Calculated properties

compound & symmetry & functional & result \\
\hline
YAu3Ga3 & P21/m & DFT-r2SCAN & formation enthalpy -0.53 eV/atom \\
MnPt6Zn5 & Cmmm & DFT-r2SCAN & resistivity–mean free path product along the worst axis 23.0 ×10⁻¹⁶ Ω m² \\